Simulation summary

## intermediate of the gas-phase reaction Ru(C2H5)Cp(CO)2 + Si(NH2)4 → Ru(NH2)Cp(CO)2 + Si(NH2)3(CH2CH3), singlet, with both the old and the new bonds, off the path; second reactant: a molecular model of an amino group; surface modeled: silicon nitride
ωB97X-D3(BJ) results
entropy at 298 K and 1 bar relative to the separated reactants: -202.4 J/(mol K)
Ru-Si distance (additional bond between the two reactants): 2.75 Å
Ru-Si Mayer bond order (additional bond between the two reactants): 0.12
Ru-N distance (additional bond between the two reactants): 2.15 Å
Ru-N Mayer bond order (additional bond between the two reactants): 0.46
total Hirshfeld charge on the first reactant's atoms: 0.00 e

## reactant complex of the gas-phase reaction Ru(cyclo[CHCHCHCHN])(EtCp) + Si(NH2)4 → Ru(NHSi(NH2)3)(EtCp) + cyclo[CHCHCHCHNH], singlet; second reactant: a molecular model of an amino group; surface modeled: silicon nitride
ωB97X-D3(BJ) results
entropy at 298 K and 1 bar relative to the separated reactants: -161.9 J/(mol K)
total Hirshfeld charge on the first reactant's atoms: 0.03 e

## product complex of the vapor-phase ligand redistribution Al(C2H5)3 + BH3 → AlH(C2H5)2 + BH2CH2CH3, multiplicity = 1
ωB97X-D3(BJ) results
entropy at 298 K and 1 bar relative to the separated reactants: -152.6 J/(mol K)
Al-B distance (additional bond between the two reactants): 2.20 Å
Al-B Mayer bond order (additional bond between the two reactants): 0.37
Al-H distance (additional bond between the two reactants): 1.75 Å
Al-H Mayer bond order (additional bond between the two reactants): 0.43
total Hirshfeld charge on the first reactant's atoms: 0.15 e

## the product complex of the gas-phase ligand exchange PtCl2(CO)2 + AlI3 → PtClI(CO)2 + AlClI2, singlet
ωB97X-D3(BJ) results
entropy at 298 K and 1 bar relative to the separated reactants: -168.8 J/(mol K)
Cl-Al distance (additional bond between the two reactants): 2.29 Å
Cl-Al Mayer bond order (additional bond between the two reactants): 0.69
total Hirshfeld charge on the first reactant's atoms: 0.23 e

## the product complex of the gas-phase ligand exchange RuCl2(CO)3 + Si2H6 → RuHCl(CO)3 + SiH3SiH2Cl, singlet
ωB97X-D3(BJ) results
entropy at 298 K and 1 bar relative to the separated reactants: -164.5 J/(mol K)
total Hirshfeld charge on the first reactant's atoms: -0.01 e

## the product complex of the gas-phase reaction MoOCl4 + Si(OCH3)(OSiH3)3 → MoO(OSi(OSiH3)3)Cl3 + CH3Cl, singlet; second reactant: a molecular model of a methoxy group; surface modeled: silica
ωB97X-D3(BJ) results
entropy at 298 K and 1 bar relative to the separated reactants: -205.7 J/(mol K)
total Hirshfeld charge on the first reactant's atoms: 0.12 e

## the reactant complex of the gas-phase reaction Mo(cyclo[CH2CHCHCHCHCHCH])(CO)2 + Si(OH)(NH2)3 → MoH(cyclo[CH2CHCHCHCHCHCH])(OSi(NH2)3)(CO)2, singlet; second reactant: a molecular model of a silanol on nitride; surface modeled: silicon nitride
ωB97X-D3(BJ) results
entropy at 298 K and 1 bar relative to the separated reactants: -198.9 J/(mol K)
Mo-N distance (additional bond between the two reactants): 2.31 Å
Mo-N Mayer bond order (additional bond between the two reactants): 0.38
total Hirshfeld charge on the first reactant's atoms: -0.17 e

## intermediate in the gas-phase ligand-exchange reaction MoO2Br2 + AlCl3 → MoO2BrCl + AlBrCl2, spin multiplicity 1, containing both the breaking and the forming bonds
ωB97X-D3(BJ) results
entropy at 298 K and 1 bar relative to the separated reactants: -160.1 J/(mol K)
total Hirshfeld charge on the first reactant's atoms: 0.13 e

## reactant adduct in the vapor-phase protolysis step WOCl4 + CH3OH → WO(CH3O)Cl3 + HCl, multiplicity = 1
ωB97X-D3(BJ) results
entropy at 298 K and 1 bar relative to the separated reactants: -144.4 J/(mol K)
total Hirshfeld charge on the first reactant's atoms: -0.17 e

## reactant complex of the gas-phase reaction Hf(MeCp)2(CH3)2 + HOSiH2OSiH2OH → Hf(OSiH2OSiH2OH)(MeCp)(CH3)2 + MeCpH, singlet; second reactant: a molecular model of a pair of neighbouring silanols; surface modeled: silica; MeCpH: 1-methylcyclopentadiene
ωB97X-D3(BJ) results
entropy at 298 K and 1 bar relative to the separated reactants: -180.4 J/(mol K)
total Hirshfeld charge on the first reactant's atoms: 0.09 e

## the reactant complex of the gas-phase abstraction RhCl(PF3)2 + CH3 → Rh(PF3)2 + CH3Cl, doublet
ωB97X-D3(BJ) results
entropy at 298 K and 1 bar relative to the separated reactants: -143.1 J/(mol K)
Rh-C distance (additional bond between the two reactants): 2.08 Å
Rh-C Mayer bond order (additional bond between the two reactants): 0.92
total Hirshfeld charge on the first reactant's atoms: 0.13 e
net spin population on the first reactant's atoms: 0.97

## initial complex of NbBr5 with Al(CH3)3 on the gas-phase ligand-exchange pathway to Nb(CH3)Br4 + Al(CH3)2Br, multiplicity = 1
ωB97X-D3(BJ) results
entropy at 298 K and 1 bar relative to the separated reactants: -159.5 J/(mol K)
total Hirshfeld charge on the first reactant's atoms: 0.28 e

## reactant complex of the gas-phase reaction Si(CH3)3(N(CH3)2) + C6H5OH → Si(CH3)3(OC6H5) + HN(CH3)2, singlet; second reactant: a molecular model of a phenolic hydroxyl; surface modeled: an oxidised carbon mask, or a resist
ωB97X-D3(BJ) results
entropy at 298 K and 1 bar relative to the separated reactants: -172.3 J/(mol K)
total Hirshfeld charge on the first reactant's atoms: 0.10 e

## initial complex of Ga(CH3)3 with AlI3 on the gas-phase ligand-exchange pathway to Ga(CH3)2I + Al(CH3)I2, multiplicity = 1
ωB97X-D3(BJ) results
entropy at 298 K and 1 bar relative to the separated reactants: -148.4 J/(mol K)
total Hirshfeld charge on the first reactant's atoms: 0.30 e

## exit-channel complex of the gas-phase WOF4 + H → WOF3 + HF abstraction, spin multiplicity 2
ωB97X-D3(BJ) results
entropy at 298 K and 1 bar relative to the separated reactants: -61.8 J/(mol K)
total Hirshfeld charge on the first reactant's atoms: -0.25 e
net spin population on the first reactant's atoms: 1.00

## reactant complex of the gas-phase reaction Hf(CH3O)(MeCp)2(CH3) + C6H5OH → Hf(OC6H5)(CH3O)(MeCp)2 + CH4, singlet; second reactant: a molecular model of a phenolic hydroxyl; surface modeled: an oxidised carbon mask, or a resist
ωB97X-D3(BJ) results
entropy at 298 K and 1 bar relative to the separated reactants: -189.3 J/(mol K)
total Hirshfeld charge on the first reactant's atoms: 0.10 e